Computed values

Crystal & Space group & Functional & ρ [g/cm^3] & E$_{hull}$ (compound itself excluded from the hull) [meV per atom] & Atomization energy per atom [eV/atom] & DOS at the Fermi level [per eV per atom] \\
\hline
orthorhombic niobium manganese germanide (NbMnGe) & Pnma & r2SCAN & 8.10 & 12 & 4.93 & 0.51 \\